| Compound | Case | Functional | Remark | Result |
|---|---|---|---|---|
| bare Mo(110) | Si atom (in ClSi; bonded to Cl, and to 4 Mo of the surface) of reacted SiCl4 (split into ClSi (on Mo) and 3 × Cl (on Mo)), coverage 0.89 per nm² | r²SCAN+rVV10 | other products may be lower | bond length d(Si-Cl) 2.06 Å; shortest Si–Mo_surf bond distance 2.45 Å; maximum bond length r_max(Si–Mo_surf) 2.70 Å; height above the topmost non-hydrogen atom of the adsorbate-free surface 1.8 Å |
| Si(100)-(2×1), with one Cl on each dimer atom | surface Si atom (bonded to Cl and 2 Si, and to O of the adsorbate; 1.9 Å below the adsorbate-free surface's top heavy atom) beside reacted CF3COOH (inserted into a surface Si-Si bond), coverage 0.85 per nm² | r²SCAN+rVV10 | other products may be lower | bond length d(Si-Cl) 2.05 Å; Si-Si bond length (min) 2.33 Å; longest Si–Si bond 2.35 Å; surface–adsorbate Si–O bond length 1.66 Å |
| clean W(110) | Si atom (in ClSi; bonded to Cl, and to 4 W of the surface) of reacted SiCl4 (split into ClSi (on W) and 3 × Cl (on W)), surface coverage 0.88 nm⁻² | r²SCAN+rVV10 | other products may be lower | bond length d(Si-Cl) 2.05 Å; shortest Si–W_surf bond distance 2.42 Å; maximum bond length r_max(Si–W_surf) 2.81 Å; height above the topmost non-hydrogen atom of the adsorbate-free surface 1.8 Å |